Calculated properties

2H-MoS2 (space group P63/mmc), Cl on S's site next to Ti on Mo's site, 2H polytype, at the measured lattice, charge -1, atom: Cl with 1 Ti at 2.47 Å, 2 Mo at 2.47 Å and 2 S at 3.12 to 3.18 Å, part of the defect by HSE06 ΔSCF on r2SCAN geometries (remark: such values missed their lab check, which had only other elements) -> Cl 2p XPS chemical shift vs. Cl on the S site (q = +1) -1.17 eV